Simulation summary

Q: What does PET-OMat-S (machine-learned potential) give for a (112̄0)-oriented InAlPAs surface in #160 (d_slab = 6.2 Å)?
A: The E_surf is 0.58 J/m2.

Task: estimate the PET-MAD-S 1.6 (machine-learned potential) result for a (112̄0)-oriented NbMoN₂ surface in #187 (d_slab = 4.4 Å).
Answer: E_surf 1.94 J/m2

Task: estimate the PET-MAD-S 1.6 (machine-learned potential) result for the (11-20) surface of hexagonal WSi2 in P6222 (9.9 Å film).
Answer: E_surf 2.12 J/m2

Task: estimate the PBE result for a (010)-oriented Ga₃As₂Sb surface in #44 (d_slab = 6.3 Å).
Answer: E_surf 0.57 J/m2

Task: estimate the PBE result for a (100)-oriented La₂Sb surface in #139 (d_slab = 6.9 Å) (remark: doubtful: it includes the strain energy of another functional's geometry).
Answer: E_surf 0.85 J/m2

Q: What does PET-OMAD-S (machine-learned potential) give for the (010) surface of TiW2 in Cmmm (20.2 Å film)?
A: The E_surf is 2.75 J/m2.

Task: estimate the PBE result for the (110) surface of Pb3Se2Te in I4/mmm (9.3 Å film) (remark: doubtful: it includes the strain energy of another functional's geometry).
Answer: E_surf 0.13 J/m2

Task: estimate the PBEsol result for a (112̄0)-oriented Ga₂AlAs₃ surface in #156 (d_slab = 10.0 Å).
Answer: E_surf 0.74 J/m2

Task: estimate the r2SCAN result for a (101̄0)-oriented Sc₂InN₃ surface in #164 (d_slab = 8.4 Å).
Answer: E_surf 3.04 J/m2

Task: estimate the PBE result for the (11-20) surface of AlBN2 in R3m (5.7 Å film).
Answer: E_surf 0.20 J/m2

Task: estimate the PET-MAD-S 1.6 (machine-learned potential) result for a (112̄0)-oriented Ag₃In surface in #187 (d_slab = 6.1 Å).
Answer: E_surf 0.74 J/m2

Task: estimate the r2SCAN result for a (010)-oriented NiCuAl surface in #8 (d_slab = 4.1 Å) (remark: doubtful: it includes the strain energy of another functional's geometry).
Answer: E_surf 2.01 J/m2

Task: estimate the LDA result for a (112̄0)-oriented LaNi₂Si surface in #166 (d_slab = 6.0 Å).
Answer: E_surf 1.78 J/m2

Task: estimate the r²SCAN+rVV10 result for the (001) surface of HfNi4As2 in P42/mnm (9.4 Å film) (remark: doubtful: it includes the strain energy of another functional's geometry).
Answer: E_surf 2.00 J/m2

Task: estimate the LDA result for the (110) surface of Mn3Al in Fm-3m (4.0 Å film) (remark: not the ground state; doubtful: it includes the strain energy of another functional's geometry).
Answer: E_surf 2.65 J/m2

Task: estimate the PET-MAD-S 1.6 (machine-learned potential) result for a (010)-oriented Ba₂Ge surface in #62 (d_slab = 8.2 Å).
Answer: E_surf 0.51 J/m2

Q: What does LAK give for the (100) surface of ZrSiS (zirconium silicon sulfide) in #129 (d_slab = 10.5 Å) (remark: doubtful: it includes the strain energy of another functional's geometry)?
A: The E_surf is 1.57 J/m2.

Task: estimate the PBEsol result for a (110)-oriented LuAuSn surface in #216 (d_slab = 9.3 Å).
Answer: E_surf 1.41 J/m2

Q: What does PBEsol give for a (100)-oriented LiSbTe₂ surface in #113 (d_slab = 14.6 Å)?
A: The E_surf is 0.21 J/m2.

Q: What does MACE-MPA-0 (machine-learned potential) give for the (110) surface of NaCl (common salt) (d_slab = 21.8 Å)?
A: The E_surf is 0.36 J/m2.
In experiments on NaCl (Fm-3m), the surface energy is 0.3 J/m² (experimental).

Q: What does PBEsol give for the (001) surface of Nb (columbium) (d_slab = 8.2 Å)?
A: The E_surf is 2.60 J/m2.
In the lab, Nb (Im-3m) shows a mean surface energy of 2.1 J/m² (high temperature, printed temperature unit doubtful).

Q: What does EAM (force field) give for a (110)-oriented CoNi₂Cu₂ surface in #139 (d_slab = 3.5 Å)?
A: The E_surf is 1.81 J/m2.

Task: estimate the PBE result for a (112̄0)-oriented Zr₃NbC₄ surface in #166 (d_slab = 8.2 Å).
Answer: E_surf 3.08 J/m2

Task: estimate the revPBE+D3(BJ) result for the (100) surface of LaSH in P4/nmm (8.1 Å film) (remark: doubtful: it includes the strain energy of another functional's geometry).
Answer: E_surf 1.35 J/m2